Computed values

formula & case & functional & remark & result \\
\hline
amorphous In-Zn oxide (In:Zn = 1:1) & Zn atom (bonded to 5 O; 3.86 Å from the defect) at an O vacancy (charge 0; the missing O was bonded to 1 In and 3 Zn; nearest metals In at 1.5 Å, Zn at 1.7 Å, Zn at 2.4 Å, Zn at 2.4 Å and In at 3.4 Å) & r2SCAN & such values missed their lab check; a learned potential made the glass & ⁶⁷Zn quadrupole coupling C_Q (eQV_zz/h) 21.0 MHz; η$_{Q}$ 0.83 \\
bare tungsten(110) & reaction AlMe2(OiPr) → AlMe(OiPr)* + Me* (AlMe2(OiPr) = isopropoxodimethylaluminium) at a full inhibitor layer of butanethiol (bound by BuSH → C4H9* + S* + ½ H2; 2.7 per nm²), at a gas pressure of 10 Pa, in a 1.48 nm² simulation cell & transition-state theory on rev-vdW-DF2//r2SCAN+rVV10 & not checked against measurements; from a constrained structure, not a true saddle; the inhibitors move aside, over an unknown barrier; the top may be a constrained point on the way into the layer; with estimated vibrations & log k (base 10, k in s⁻¹) for the surface reaction from the adsorbed state at 250 °C 7.3 \\